* α-cristobalite SiO₂(101) surface with 4.9 single silanol groups per nm², band of the O-H stretch of OH bonded to Si (one mode per cell) at the reacting site after the step Mg-O-H* + HfCl4 → Mg-O-HfCl3* + HCl (earlier: MgCp2 binds at O-H and loses Cp as CpH, then H2O replaces the grafted group's Cp with OH, releasing CpH), slab model with a cell area of 1.6 nm²: rev-vdW-DF2 (remark: such values missed their lab check in r2SCAN+rVV10; the product may have lower forms) harmonic wavenumber 3708 cm-1